Simulation summary

amorphous-phase InGaZnO4, O atom (bonded to 2 In and 1 Ga; 2.93 Å from the defect) at an O vacancy (charge 0; the missing O was bonded to 2 In and 2 Ga; nearest metals In at 1.6 Å, Ga at 2.0 Å, Ga at 2.4 Å, In at 2.6 Å and Zn at 2.9 Å) by r2SCAN (remark: not checked against measurements; a learned potential made the glass; with the core hole its sign may differ) -> ΔE_B(O 1s, initial state) with respect to the pristine-film O average 0.10 eV, O 1s binding energy shift in the initial-state approximation, relative to the same atom without the defect 0.23 eV